[r²SCAN+U shifted to the HSE06 gap] triclinic strontium molybdenum trioxide (#2): index of refraction at 589 nm along a principal axis tilted 45° from a = 1.69, principal index of refraction at λ = 589 nm with vibration direction 58° from c = 2.59, refractive index at 589 nm in a direction 59° from the b axis = 2.65
[r²SCAN] monoclinic Y8C3Te2 (#12): dNN(Y–C) = 2.47 Å, dNN(Y–Te) = 3.03 Å